Computed values

When the N<sub>2</sub>H<sub>4</sub>* + F* → NH<sub>2</sub>NH* + HF* step on the (111) surface of Mo is calculated with r²SCAN+rVV10//rev-vdW-DF2 (remark: not checked against measurements), the reaction energy with each species adsorbed separately is 0.31 eV.

When the CH<sub>3</sub>C(C)CHC(C)CH* + O* → CH<sub>3</sub>C(C)CHC(C)C* + OH* step on the (0001) surface of Ru is calculated with rev-vdW-DF2 (remark: not checked against measurements), the reaction energy with each species adsorbed separately is 0.72 eV.

We ran rev-vdW-DF2 on the reaction NH* → H* + N* on Al/Ni-terminated NiAl(110) (remark: not checked against measurements) and found that its reaction energy with each species adsorbed separately is 0.43 eV.

We ran r²SCAN+rVV10 on the reaction [C6H5S]* + Hf(NMe2)4 → NMe2* + [C6H5S]Hf(NMe2)3 (Hf(NMe2)4 = tetrakis(dimethylamido)hafnium) at a full inhibitor layer of benzenethiol (bound by PhSH → C6H5S* + ½ H2; 5.4 per nm²), less one molecule per cell, on clean Cu(111) (1.48 nm² supercell) (remark: not checked against measurements) and found that its ΔE<sub>rxn</sub> (separated reactants → adsorbed products) is 1.22 eV and its reaction energy from the separated reactants to the separated products is 1.78 eV.

When the reaction OH* + EtOH → OEt* + H2O (EtOH = ethanol) on amorphous MoO3 with 4.1 OH per nm² (a model of molybdenum's native oxide) (1.46 nm² cell) is calculated with rev-vdW-DF2//r²SCAN+rVV10 (remark: not checked against measurements; one patch of a glass that a learned potential made), the reaction energy from the separated reactants to the separated products is -0.16 eV.

We ran r²SCAN+rVV10//rev-vdW-DF2 on H atom transfer from adsorbed CHCHCH to the Si-terminated (112) surface of tetragonal WSi<sub>2</sub>, leaving CHCHC* (remark: not checked against measurements) and found that its reaction energy with each species adsorbed separately is -0.54 eV.

When the reaction [C4H9S]* + Ru(EtCp)2 → EtCp* + [C4H9S]Ru(EtCp) (Ru(EtCp)2 = bis(ethylcyclopentadienyl)ruthenium) at a full inhibitor layer of butanethiol (bound by BuSH + OH* → C4H9S* + H2O; 3.1 per nm²) on amorphous Ta<sub>2</sub>O<sub>5</sub> with 4.7×10¹⁴ OH/cm² (1.27 nm² supercell) is calculated with optB88-vdW//r²SCAN+rVV10 (remark: not checked against measurements; one patch of a glass that a learned potential made; the separated products may be too high; the slab has a lower form), the reaction energy from the separated reactants to the separated products is 1.57 eV.

When the reaction CH3CHC* → CH3CC* + H* on Al/Co-terminated CoAl(110) is calculated with r²SCAN+rVV10//rev-vdW-DF2 (remark: not checked against measurements; the slab's lower magnetic state isn't used), the reaction energy with each species adsorbed separately is -0.23 eV.

We ran optB88-vdW//r²SCAN+rVV10 on the reaction Ru(tmm)(CO)3 → Ru(tmm)(CO)2* + CO (Ru(tmm)(CO)3 = tricarbonyl(trimethylenemethane)ruthenium) at a full inhibitor layer of tris(dimethylamino)(methyl)silane (bound by SiMe(NMe2)3 + H* → SiC5H15N2* + C2H7N; 1.4 per nm²), less one molecule per cell, on amorphous SiO<sub>2</sub> with 4.1×10¹⁴ OH/cm² (1.45 nm² supercell) (remark: not checked against measurements; one patch of a glass that a learned potential made; the slab has a lower form) and found that its ΔE<sub>rxn</sub> (separated reactants → adsorbed products) is 0.65 eV and its reaction energy from the separated reactants to the separated products is 0.81 eV.

When the ligand transfer O* + TiF4 → O-TiF3* + F*, which hands F to a top Hf atom (originally bonded to 5 O) on bare amorphous HfO2 (1.19 nm² cell) is calculated with HSE06-D3(BJ)//r²SCAN+rVV10 (remark: not checked against measurements; one patch of a glass that a learned potential made), the reaction energy ΔE<sub>r</sub> from the isolated reactants to the product is -2.40 eV and the ΔE (separated reactants → product, best site) is -3.63 eV.

We ran rev-vdW-DF2 on the reaction Rh(hfac)(CO)2* + O* → Rh(CF3C(O)CC(CF3)O)(CO)2* + OH* on Rh(211) (hfac: hexafluoroacetylacetonate) (remark: this method puts whole depositions too far uphill) and found that its reaction energy with each species adsorbed separately is -0.27 eV.

We ran rev-vdW-DF2 on the dissociation of an adsorbed C6 chain into CCCCC* and C* on the Si-terminated CoSi<sub>2</sub>(111) surface (chain-C6: a chain of bare carbon atoms) (remark: not checked against measurements; the surface itself rearranges) and found that its reaction energy with each species adsorbed separately is 0.95 eV.

When the reaction HCl* → Cl* + H* on Si-terminated C54-TiSi2(111) precovered with 7.3 Cl per nm² (surface cell area 1.36 nm²) is calculated with RPBE//rev-vdW-DF2 (remark: not checked against measurements; the surface itself rearranges; the layer rearranges into a lower form than its reference; an adsorbed state may be short-lived; the layer has a lower arrangement that the search missed; may include a further rebuilding of the surface), the reaction energy with each species adsorbed separately is -0.62 eV.

When the reaction Cl* + H* → HCl(g) (recombinative desorption) at neighbouring atoms of two dimers in one row (Ge-Cl and Ge-H) on otherwise clean 2×1-reconstructed Ge(001) under an in-plane strain of +1.5% (2.64 nm² surface cell) is calculated with HSE06-D3(BJ)//r²SCAN+rVV10 (remark: not checked against measurements), the energy of reaction to the separated products is 1.73 eV, the energy change of reaction up to the adsorbed products is 1.35 eV and the energy of desorption of the gaseous product is 0.38 eV.

When the reaction Si-O + HF → Si-F + H-O of one molecule with one Si-O bond in low-k organosilicate glass (SiCOH) with a 1:1 CH3:Si ratio (Si<sub>22</sub>C<sub>22</sub>O<sub>33</sub>H<sub>66</sub> supercell) (for a single site chosen for its low-energy product, bond length 1.63 Å, the Si under attack bound to 3 O and 1 C and the departing O to 2 Si at 135° to that bond) is calculated with PBE0-D3(BJ) on r²SCAN+rVV10 geometries (remark: the same calculation in r2SCAN+rVV10 missed its lab check on reaction energies; the glass is a bond-switching model), the E(product) − E(empty glass) − E(free molecule) is -0.71 eV.

When the reaction COH* → OH* + C* on Ni-terminated δ-Ni2Si(100) (axes b < a < c) is calculated with optB88-vdW//rev-vdW-DF2 (remark: not checked against measurements), the reaction energy with each species adsorbed separately is -0.37 eV.

When the formation of MoF* and N* from MoNF* on the Mo/N-terminated β-Mo<sub>2</sub>N(001) slab is calculated with r²SCAN+rVV10//rev-vdW-DF2 (remark: this method puts whole depositions too far uphill), the reaction energy with each species adsorbed separately is 0.40 eV.

We ran optB88-vdW//rev-vdW-DF2 on the reaction Ti(HI)(NH)I3* → Ti(NH)I3* + HI* on N/Ti-terminated TiN(100) (remark: this method puts whole depositions too far uphill) and found that its reaction energy with each species adsorbed separately is -0.14 eV.

When the reaction [C2H3O2]* + MoOF4 → F* + [C2H3O2]MoOF3 at a full inhibitor layer of acetic acid (bound by AcOH + NH2* → C2H3O2* + NH3; 4.3 per nm²), less one molecule per cell, on amorphous Si3N4 with 4.3 NH2 and 4.3 NH per nm² (1.16 nm² cell) is calculated with HSE06-D3(BJ)//r²SCAN+rVV10 (remark: not checked against measurements; its edge-sharing tetrahedra may be unusually reactive; one patch of a glass that a learned potential made; the slab has a lower form), the ΔE<sub>rxn</sub> (separated reactants → adsorbed products) is -1.09 eV and the reaction energy from the separated reactants to the separated products is -0.26 eV.

When the elementary step SiCl<sub>2</sub>F* → SiClF* + Cl* at the Ni/Si-terminated (111) surface of NiSi is calculated with optB88-vdW//rev-vdW-DF2 (remark: not checked against measurements), the reaction energy with each species adsorbed separately is -0.50 eV.

When the dissociation of adsorbed NH<sub>2</sub>NH into adsorbed NHNH and H on F-precovered Ir(111) (13.6 F atoms per nm²) (surface cell area 1.03 nm²) is calculated with r²SCAN+rVV10//rev-vdW-DF2 (remark: not checked against measurements), the reaction energy with each species adsorbed separately is 0.30 eV.

When the surface reaction CH<sub>2</sub>(a) → CH(a) + H(a) on the Si termination of hexagonal MoSi<sub>2</sub>(10-11) is calculated with r²SCAN+rVV10//rev-vdW-DF2 (remark: not checked against measurements), the reaction energy with each species adsorbed separately is 0.08 eV.

We ran rev-vdW-DF2 on the CH(a) → C(a) + H(a) step on an Al<sub>3</sub>Ti(110) slab with Al termination (remark: not checked against measurements) and found that its reaction energy with each species adsorbed separately is 0.78 eV.

We ran r²SCAN on r²SCAN+rVV10 geometries on the reaction Si-O + HF → Si-F + H-O of one molecule with one Si-O bond in amorphous phase of Si<sub>4</sub>O<sub>5</sub>N<sub>2</sub> (a single 1.64 Å bond, picked for its low TS energy, between the attacked Si (bound to 3 O, 1 N) and the leaving O (bound to 2 Si, bond angle 125°)) (remark: the same calculation in r2SCAN+rVV10 missed its lab check on reaction energies; a learned potential made the glass; the attacked bond doesn't fully break) and found that its E(product) − E(empty glass) − E(free molecule) is -0.32 eV.

We ran rev-vdW-DF2 on the step MoCl<sub>2</sub>* + H* → MoCl* + HCl* on Mo<sub>5</sub>Si<sub>3</sub>(110) with Si termination (remark: this method puts whole depositions too far uphill) and found that its reaction energy with each species adsorbed separately is 2.17 eV.

When the reaction BH3(g) → BH2* + H* (dissociative adsorption; BH2 goes to the Ge atom and H to the Si atom) at the two atoms of one dimer (bare Ge and bare Si) on bare germanium (001) wafer surface, 2×1 reconstructed (2.56 nm² surface cell) is calculated with HSE06-D3(BJ)//r²SCAN+rVV10 (remark: not checked against measurements; other bonds change too), the overall reaction energy, from the separated reactants to the product is -1.91 eV.

When the ligand transfer F* + AlCl(CH3)2 → Cl* + AlF(CH3)2, which hands Cl to a top Ga atom (originally bonded to 3 F and 2 O; already with 1 Cl in place of as many F) on F-terminated β-Ga<sub>2</sub>O<sub>3</sub>(010) (11.6 F/nm²) (1.37 nm² surface cell) is calculated with r²SCAN+rVV10 (remark: not checked against measurements; other bonds change too; the ligand ends on another atom; the surface is metastable, as it has a lower form), the reaction energy from the separated reactants to the separated products is -0.54 eV and the ΔE<sub>des</sub> of the gaseous product is 1.46 eV.

We ran rev-vdW-DF2 on r²SCAN+rVV10 geometries on the reaction Si-C + HBr → Si-Br + H-C of one molecule with one Si-C bond in hydrogenated amorphous silicon carbonitride (SiCN:H) with 39% H (modelled as Si36N22C28H54) (at one 1.89 Å bond picked for a low transition state, with the attacked Si bonded to 1 H, 2 N and 1 C, and the leaving C to 1 H and 3 Si at angles of 99°, 112° and 124° to the bond) (remark: the same calculation in r2SCAN+rVV10 missed its lab check on reaction energies; the glass is a bond-switching model) and found that its E(product) − E(empty glass) − E(free molecule) is -0.65 eV.

We ran r²SCAN+rVV10 on the ligand transfer F* + SOCl2 → Cl* + SOFCl, which hands Cl to a top Zn atom (originally bonded to 4 F and 1 O) on fluorinated wz-ZnO(10-10), 11.9 F nm⁻² (1.34 nm² surface cell) (remark: not checked against measurements; the product has a lower form; the surface is metastable, as it has a lower form) and found that its reaction energy from the separated reactants to the separated products is 0.23 eV and its ΔE<sub>des</sub> of the gaseous product is 0.71 eV.

We ran rev-vdW-DF2 on r²SCAN+rVV10 geometries on the reaction P-O + HF → P-F + H-O of one molecule with one P-O bond in P-doped silica glass (PSG, atomic P/Si = 1/8, Si<sub>32</sub>P<sub>4</sub>O<sub>74</sub> supercell) (single representative site, bond length 1.55 Å, bond angle 147° at the leaving O, nearest neighbors 4 O for the attacked P and 1 P and 1 Si for the leaving O) (remark: the same calculation in r2SCAN+rVV10 missed its lab check on reaction energies; the glass is a bond-switching model) and found that its E(product) − E(empty glass) − E(free molecule) is 0.02 eV.

We ran optB88-vdW//rev-vdW-DF2 on the reaction AlH2F* → AlH2* + F* on Al-terminated γ-TiAl(110) (remark: this method puts whole depositions too far uphill; a bond is so stretched that an adsorbate may be little more than its pieces) and found that its reaction energy with each species adsorbed separately is 0.45 eV.

We ran rev-vdW-DF2//r²SCAN+rVV10 on the reaction MoCl5 → MoCl4* + Cl* at a full inhibitor layer of 2,2,6,6-tetramethyl-3,5-heptanedione (enol) (bound by Hthd → C11H19O2* + ½ H2; 1.3 per nm²) on clean W(110) (1.48 nm² supercell) (remark: not checked against measurements; other bonds change too) and found that its ΔE<sub>rxn</sub> (separated reactants → adsorbed products) is -4.50 eV.